Computed values

La3SnSi [I4/mcm] | r2SCAN+rVV10 (remark: the magnetic order is undecided) | largest local moment: 0.20 Bohr magnetons | magnetization: 0.04 T | absolute spin polarisation at the Fermi level: 7 % | min(E_non-FM) − E_FM: 2 meV per magnetic atom